First-principles data

r2SCAN on r2SCAN+rVV10 geometries run on 2H-WS2:Sn (P63/mmc, [Sn] = 7.7×10²⁰ cm⁻³, 4.17% of W sites), neutral dopants periodically arranged in the layered bulk, cell fixed to the undoped r2SCAN+rVV10 one, spin-orbit interaction omitted (remark: not checked against measurements; its carriers are neither clearly free nor bound; the valence band edge is ill-defined) finished: energy shift upon doping of the lowest component of the split valence band maximum = -0.580 eV, spectral weight (SW) of the lowest of the levels split from the top of the valence band = 9 %, shift caused by doping in the second lowest of the levels split from the top of the valence band = -0.054 eV, spectral weight of the second-lowest VBM-derived level = 80 %
rev-vdW-DF2//r2SCAN+rVV10 run on MnCl2(10-14) facet, reaction Mn(CH3CN)2* + 2 Cl* → Mn vacancy + MnCl2(CH3CN)2(g) at a top Mn atom (originally bonded to 5 Cl), 1.58 nm² slab cell (remark: not checked against measurements; a state may be metastable) finished: desorption energy of the etching product = 2.16 eV
optB88-vdW//rev-vdW-DF2 run on reaction AlH2(iPr-amd)* → AlH(iPr-amd)* + H* on Al-terminated NiAl(100), iPr-amd: N,N'-diisopropylacetamidinate (remark: the same calculation in rev-vdW-DF2 missed its lab check; the barrier may be far too high, as the path may not begin at the reactant's lowest pose) finished: activation energy (E_a) relative to the adsorbed reactant state = 0.57 eV, apparent activation energy relative to the gas-phase reactant = -2.59 eV
r2SCAN+rVV10 with PBEsol's Born charges and ε∞ run on anatase TiO2 with 1 Pb for Ti and 2 Ta for Ti in 16 formula units, lowest arrangement found, stress-free, space group P1, the ideal anatase cell's axes a ≤ b, single domain at 0 K and fixed strain (remark: this method missed its lab check; the cell is polar, so this may be a frozen ferroelectric's response) finished: b-axis relative permittivity between −1 and +1 MV/cm = 46.4, change in b-axis polarization from 0 to 1 MV/cm, for the stiffer sign of the field = 3.98 μC/cm², energy-storage density W at E = 1 MV/cm (E ∥ b, stiffer polarity) = 1.97 J/cm³, field-induced polarization at 1 MV/cm along b in the softer sense = 4.06 μC/cm², stored energy density U under an electric field of 1 MV/cm in the more polarizable sense along b = 2.02 J/cm³
RPBE run on diffusion of nitrogen along the Σ5 (210)[001] symmetrical tilt grain boundary in body-centered cubic molybdenum (remark: the same calculation in r2SCAN missed its lab check; may depend on the cell's width) finished: activation energy for migration of interstitial N along [001] = 0.84 eV
PBEsol ΔSCF on r2SCAN+rVV10 geometries run on uncovered (111) face of copper, C atom (in CO; bonded to O, and to 3 Cu of the surface; one of 2 alike) of the adsorbed product of the step Co(C5H5)(CO)* → Co(C5H5)* + CO* (earlier: CoCp(CO)2 dissociates at its bond to CO), coverage 1.14 × 10¹⁴ cm⁻² (remark: its lab check passed, but had no case like this; may be in another magnetic state; the product may have lower forms) finished: C 1s core-level binding energy relative to E_F (calibrated against one experimental peak) = 285.77 eV
PBEsol run on α-cristobalite SiO2(101) with 4.9 single silanols per nm², band of the antisymmetric C-H stretch of CH3 bonded to C (the lower in wavenumber of 2 such; one mode per cell) at the reacting site after the step O-MoCl4* + BEt3 → O-MoEtCl3* + BEt2Cl (earlier: MoCl5 binds at O-H and loses Cl as HCl), 1.6 nm² cell (remark: the product may have lower forms) finished: mean bond length ⟨r⟩ of the stretching bonds = 1.107 angstrom
optB88-vdW//rev-vdW-DF2 run on SiHCl3(ads) → SiCl3(ads) + H(ads) on Si-terminated NiSi2(111), CO-precovered at 7.8 nm⁻², slab cell with a surface area of 1.15 nm² (remark: the same calculation in rev-vdW-DF2 missed its lab check on clean surfaces' barriers; the layer has a lower arrangement that the search missed; counts from the reactant's rearranged layer; the top may be too high, as its layer is in a higher form than the reactant's; the layer is metastable; only an estimate, as no saddle converged; it binds differently on the clean surface) finished: coverage-induced shift of the transition-state energy from its clean-surface value, both relative to the gas phase = 1.54 eV
rev-vdW-DF2 run on the reaction Ni(CH2CHCH2)2* → Ni(CH2CHCH2)(CH2CHCH)* + H* on Ni/Si-terminated NiSi(010) (axes b < a < c) (remark: this method puts whole depositions too far uphill) finished: ΔE of reaction with adsorbates at infinite separation = -0.02 eV
rev-vdW-DF2//r2SCAN+rVV10 run on unpassivated Al(111) surface, reaction WF5* → WF4* + F* (further dissociation; following WF6 → WF5* + F*; the grafted W is bonded to four Al of the surface), in-plane supercell area 1.10 nm² (remark: not checked against measurements; a structure isn't fully relaxed; the initial surface has a lower form; the starting surface has a lower form) finished: energy of reaction to the product, lowest-energy site found = -0.97 eV
r2SCAN+rVV10//rev-vdW-DF2 run on HCOOH* → COOH* + H* on Rh(211) at an hfac precoverage of 1.7 nm⁻², 1.78 nm² cell, hfac: hexafluoroacetylacetonate (remark: not checked against measurements; the layer has a lower arrangement that the search missed; the search may have missed a lower arrangement of the layer; the slab's lower magnetic state isn't used) finished: ΔE of reaction with adsorbates at infinite separation = -0.73 eV
PBEsol run on tantalum metal (Ta) in Im-3m, cubic, Ar on Ta's site at the 1/2⟨111⟩ screw dislocation, slip vector 1/2⟨111⟩, line sense along ⟨111⟩, one defect per 8.5 Å of dislocation length finished: shortest bond length of Ar at the dislocation core = 2.62 angstrom, q_Löwdin(Ar) at the dislocation core = 0.47 e, core-centre distance of the minimum-energy site = 1.1 angstrom, Voronoi excess volume of its most favourable core site before segregation = 2.5 %
RPBE//rev-vdW-DF2 run on IrCl3 on CH3/Ir(111) at a precoverage of 7.8 CH3/nm², slab cell with a surface area of 1.03 nm² (remark: the same calculation in rev-vdW-DF2 missed its lab check on clean surfaces; it may split as it lands) finished: adsorption energy penalty vs. the clean surface (positive = weaker binding) = 3.59 eV
r2SCAN ΔSCF on r2SCAN+rVV10 geometries run on pristine β-Ga2O3(010), surface Ga atom (bonded to 3 O, and to Cl of the adsorbate; 0.1 Å below the adsorbate-free surface's top heavy atom; Ga-O 1.80 to 1.88 Å, Ga-adsorbate Cl 2.27 Å) beside reacted SiHCl3 (split into Cl2HSi (on Ga and O) and Cl (on Ga)), coverage 0.73 × 10¹⁴ cm⁻² (remark: its lab check passed, but had no case like this; the surface is metastable, as it has a lower form; other products may be lower) finished: gallium 2p3/2 core-electron binding energy shift (ΔCEBE) from the same level in the substrate = 0.98 eV, initial-state contribution to the substrate-referenced gallium 2p3/2 binding-energy shift = 1.03 eV, relaxation contribution to the Ga 2p3/2 chemical shift with respect to the substrate peak = -0.05 eV
RPBE//rev-vdW-DF2 run on reaction Ni(CH2CHCH2)(Cp)* → Ni(cyclo[CCHCHCHCH])(CH2CHCH2)* + H* on Ni-terminated δ-Ni2Si(100) (axes b < a < c) precovered with 7.6 H per nm², slab cell with a surface area of 1.05 nm² (remark: the layer rearranges into a higher form than its reference, and a lower one may exist; DFT didn't follow the whole path) finished: apparent activation energy relative to the gas-phase reactant = 1.56 eV
RPBE on rescaled r2SCAN geometries run on gold (Au) in Fm-3m, cubic, free-standing 1.19 nm thick (111) film, slab of 5 atomic layers, ordered O adlayer (6.8 atoms/nm²) on the top surface (remark: this method missed its lab check on elements' work functions; partly reconstructed from the ideal cut) finished: mean work function φ (upper and lower surfaces) = 5.47 eV
G0W0@ωB97X-D3(BJ)//ωB97X-D3(BJ) run on gaseous AlMe2, name: dimethylaluminium (remark: not checked against measurements) finished: binding energy of occupied level 7, counted from the highest, with levels of like energy grouped = 14.1 eV, binding energy of occupied level 8, counted from the highest, with levels of like energy grouped = 21.9 eV
HSE06 (partly with r2SCAN force constants) + T-matrix and Boltzmann transport run on diamond cubic Si in Fd-3m, Mo on Si's site, charge -1, 1 unpaired electron, no free-carrier scattering, 1e20 defects/cm³ (remark: the same calculation in r2SCAN missed its lab check on dopants that give free carriers; leaves out scattering by the defect's spin or reorientation; from a small supercell, whose images affect the defect strongly; the force constants are rough) finished: mean rate of pure mass-difference scattering of phonons by defects at 1 THz = 0.17 ns⁻¹, mean rate of pure mass-difference scattering of phonons by defects at 1.5 THz = 1.1 ns⁻¹, mean rate of pure mass-difference scattering of phonons by defects at 2 THz = 5.3 ns⁻¹, mean rate of pure mass-difference scattering of phonons by defects at 3 THz = 160 ns⁻¹, mean rate of pure mass-difference scattering of phonons by defects at 4 THz = 93 ns⁻¹, mean rate of pure mass-difference scattering of phonons by defects at 6 THz = 52 ns⁻¹
LAK on r2SCAN geometries run on a-InZnO (In:Zn = 5:1), In atom (bonded to 5 O; 3.64 Å from the defect) at an O vacancy (charge +2; the missing O was bonded to 2 In and 1 Zn; nearest metals Zn at 2.3 Å, In at 2.3 Å, In at 2.5 Å, Zn at 3.0 Å and Zn at 3.1 Å) (remark: such values missed their lab check, which had only other elements; a learned potential made the glass; the sign means little, as η is near 1) finished: ¹¹⁵In C_Q = 150 MHz
r2SCAN with HSE06 band edges run on ordered In0.25Al0.75As in P-43m, cubic, substitutional germanium impurity at the aluminum site, alloy with ordered site occupancies, growth conditions best suited to forming the defect, μ_Ge − μ_Ge(elemental) = 0 eV, μ_Al − μ_Al(elemental) = -1.13 eV (remark: not checked against measurements) finished: defect formation energy of the +1 charge state for E_F at the valence band edge = -0.59 eV, defect formation energy of the -1 charge state for E_F at the valence band edge = 3.02 eV
HISS run on O-vacancy defect close to the Al2O3 (amorphous)/ZnO(11-20) heterointerface, d = 2.1 Å from interface 1 into a-Al2O3, local coordination 3 × Al (remark: one site in one model; one charge is only metastable; not converged with the cell's size; a lower structure may be missing; the same calculation in HSE06 missed its lab check) finished: (+2/0) charge transition level above the VBM of ZnO = 4.51 eV
r2SCAN+rVV10 run on vacancy-compensated Zr-doped Al0.75Sc0.25N in the layered hexagonal phase, kept flat, with 6.25% Zr and 2.08% vacancies per cation site, in-plane cell vectors of the wurtzite phase's (0001) plane scaled by 0% biaxial strain, one special quasi-random Al32Sc12Zr3N48 cell finished: volume per cation = 20.94 Å^3, c/a ratio = 1.376, σ_in-plane, mean (+ tensile, − compressive) = -20.8 GPa
RPBE run on indium(III) arsenide (InAs) in F-43m, cubic, under uniaxial strain perpendicular to (110), in-plane lattice parameters fixed finished: true tensile stress at 18% strain = 8.06 GPa, true tensile stress at 21% strain = 8.34 GPa, true tensile stress at 24% strain = 8.40 GPa, true tensile stress at 27% strain = 8.28 GPa, true tensile stress at 30% strain = 8.00 GPa
ωB97M-V/SMD//B3LYP-D4 run on the third intermediate in the aqueous cleavage of the Si-N bond of Si(NHSiH3)F2-NHSiH3 (a cluster model of silicon nitride) by two HF, 3 further explicit waters, etchant at 1 mol/L, its parts already together, associative path; at this point: adduct finished: Si–N(leaving group) Wiberg bond index = 0.60, intrinsic atomic orbital (IAO) charge on the Si center = 1.98 e, leaving-nitrogen IAO charge = -0.99 e
r2SCAN + T-matrix run on 3C-carborundum, substitutional titanium impurity at the carbon site, q = +2, off-site relaxation to a geometry resembling Ti_i + neighboring vacancy (remark: not checked against measurements; the defect's scattering is probably a little low; a charged defect's resonance can depend on the cell's size) finished: lowest-lying phonon scattering resonance frequency, phase-shift derived, sharp or broad = 5.6 THz
LC-ωPBE-D3(BJ)/SMD//B3LYP-D4 with no outer waters and a literature proton hydration energy run on acid dissociation [Sn(CH3N5)(OH)(H2O)2]⁺ ⇌ [Sn(CH2N5)(OH)(H2O)2] + H⁺ in water, ligand, in any protonation state: 5-aminotetrazolate (remark: the same calculation in ωB97M-V/SMD missed its lab check; the method's mean absolute error on like measurements is 4.1 log units) finished: −log₁₀ K_a (T = 25 °C) = 8.0
HSE06 on r2SCAN geometries run on 3C-SiC (F-43m) with Se on 6.25% of the C sites (3.0×10²¹ cm⁻³), periodic array of neutral dopants, at the undoped r2SCAN lattice, no spin-orbit coupling (remark: not checked against measurements) finished: electron Fermi energy (E_F − E_c) with the donors replaced by host atoms and their electrons compensated by jellium = 1.521 eV
PBEsol on HSE06 geometries run on ordered Hf0.5Zr0.5O2 in Pc, monoclinic, aluminum-tantalum pair (Al(Hf)–Ta(Hf)), polar orthorhombic phase, Hf and Zr in alternate (001) planes, charge +1, spin 1/2, about C1 symmetry, nucleus: Al with 6 O at 1.91 to 1.98 Å, part of the defect, 1.95 Å from the atom with the most spin finished: ²⁷Al quadrupolar coupling constant = 3.22 MHz, spin density integrated over the atom's Voronoi cell = -0.007 electrons
PBEsol run on Gd-doped, O-deficient tetragonal HfO2 (P42/nmc) with Gd on 6.25% of cation sites and compensating vacancies on 1.56% of O sites, on a (111) polar-phase template at +3% epitaxial strain, in its own energetically favored orientation, one Hf30Gd2O63 quasirandom configuration (remark: the same calculation in r2SCAN+rVV10 missed its lab check; the tetragonal cell is distorted, and is tetragonal only on average) finished: total energy relative to the ferroelectric orthorhombic (Pca2_1) film = -11.3 meV per formula unit
RPBE//rev-vdW-DF2 run on elementary step SiH3CH3* → CH3* + SiH3* over the Si termination of CoSi2(111) covered by an additional 16.1 Si atoms per nm², slab cell with a surface area of 1.12 nm² (remark: the reactant is unbound in this method, so this means little) finished: activation energy (E_a) relative to the adsorbed reactant state = 1.75 eV
HSE06 on r2SCAN geometries run on a-GaZnO (Ga:Zn = 1:1), Zn atom (bonded to 4 O; 2.44 Å from the defect) at interstitial H (charge +1; as a hydroxyl; nearest metals Zn at 2.3 Å, Zn at 2.4 Å, Zn at 2.4 Å, Zn at 2.6 Å and Ga at 3.6 Å) (remark: such values missed their lab check; a learned potential made the glass) finished: ⁶⁷Zn quadrupole coupling constant (C_Q) = 31.7 MHz
r2SCAN run on interstitial H near the interface of amorphous HfO2 on amorphous SiO2, 1.8 Å into the amorphous HfO2 from interface 1, bonded to 1 O at charge +1, bonded to 2 Hf at charge -1 (remark: one site in one model; its depth differs with its charge; the same calculation in HSE06 missed its lab check) finished: trap energy E_T − E_V for the +1/-1 transition, with respect to the a-HfO2 valence band = 3.07 eV